Simulation summary

the HfSi2(021) (Cmcm)/AlAs(110) (F-43m) interface was studied in r2SCAN+rVV10 with HSE06 band edges (remark: this method failed a lab check: a barrier's change between two metals on one substrate), where its n-type Schottky barrier height equals 0.51 eV and its p-type Schottky barrier height equals 1.47 eV.
Within r2SCAN+rVV10, Ir(111) (Fm-3m) on a ZrO2(101) (P42/nmc) substrate (remark: this method failed a lab check: work of separation) is found to have a work of separation per unit area of 1.58 J/m^2.
an a-Al2Ti2O7/SiGe3 gate stack was studied in DFT (r2SCAN) (remark: a learned potential made the glass; this method failed its lab check), where its density of the dielectric equals 3.139 g/cc and its high-frequency dielectric constant of the insulator equals 3.646.
Sb2Se3(100) (Pnma) on a CoAsS(010) (Pca21) substrate was studied in r2SCAN+rVV10, where its work of separation per unit area equals 0.44 J/m^2, its minimum distance across the interface d_min equals 2.49 Å and its interfacial dipole equals -0.51 eV.
Within r2SCAN with HSE06 band edges, the BAs(001)/HfB2 interface (remark: this method failed a lab check: a barrier's change between two contacts on one III–V crystal; this method failed a lab check: a barrier's change between two nitrides or other such compounds on Si or Ge) is found to have an n-type Schottky barrier height of 1.22 eV and a p-type Schottky barrier height of 0.54 eV.
Within DFT (r2SCAN), the BeTe(001)/V3Sn interface is found to have an interface energy per unit area of 1.08 J/m^2.
Fm-3m NbN(100) on R-3c CaCO3(21-34) was studied in r2SCAN+rVV10, where its minimum distance across the interface d_min equals 2.19 Å and its interfacial dipole equals 0.59 eV.
Within HSE06 with spin–orbit coupling, an AlxGa1−xSb (x = 0.5)/AlxGa1−xSb (x = 0.1875) heterostructure grown on GaSb(001) is found to have a conduction band offset Ec(second layer) − Ec(first layer) of -0.246 eV, a valence band offset Ev(first layer) − Ev(second layer) of -0.138 eV, a calculated bandgap of the first layer of 1.184 eV and a calculated bandgap of the second layer of 0.800 eV.